First-principles data

1. Al4P3N [R3m]: PET-MAD-S 1.6 (machine-learned potential) E_f -0.7 eV/atom
2. Ga2Al3P3Bi2 [Imm2]: r2SCAN (remark: doubtful) electron band mass 0.09 m_0
3. HfRu2B2 [I4/mmm]: r2SCAN cell volume per atom 12 A^3/atom
4. Rb2BeO2 [Ibam]: BEEF-vdW Debye characteristic temperature from elastic data 205.3 K